Calculated properties

Calculations on the molybdenum film growth reaction MoBr4(g) + 4 SiH(CH3)3(g) → Mo(s) + 4 SiBr(CH3)3(g) + 2 H2(g) with ωB97M-V with measured sublimation enthalpies (remark: this method missed its lab check) yield an enthalpy change of the reaction at 298 K of -4.39 eV.
Calculations on the reaction Ru(CH2CHCHCH2)(PhEt)(g) + 11/2 O2(g) → Ru(s) + PhEt(g) + 4 CO2(g) + 3 H2O(g) (PhEt: ethylbenzene) with ωB97M-V with measured sublimation enthalpies (remark: this method missed its lab check) yield an enthalpy change of the reaction at 298 K of -25.56 eV.